DFT results

| formula | symmetry | theory | result |
|---|---|---|---|
| Zr3VF15 | R-3c | r2SCAN+U | dE_g/dP -3.3 meV/GPa; calculated ∂Eg/∂(ln V) 0.35 eV; calculated direct band gap deformation potential ∂Eg,dir/∂ln V 0.43 eV; d ln M/d ln V 0.02; incompressibility K 106 GPa |
| LaBi2O4F | P4/mmm | r²SCAN | dE_g/dP -22.9 meV/GPa; calculated ∂Eg/∂(ln V) 1.89 eV; calculated direct band gap deformation potential ∂Eg,dir/∂ln V 0.75 eV; incompressibility K 82.5 GPa |
| BaMn2Sb2 | I4/mmm, #139 | r2SCAN+rVV10 | dE_g/dP -62.0 meV/GPa; calculated ∂Eg/∂(ln V) 2.61 eV; d ln M/d ln V 0.25; incompressibility K 42.1 GPa |
| Cs4RbBr5 | Immm | r2SCAN+rVV10 | dE_g/dP 180 meV/GPa; calculated ∂Eg/∂(ln V) -2.53 eV; calculated direct band gap deformation potential ∂Eg,dir/∂ln V -2.53 eV; incompressibility K 14.1 GPa |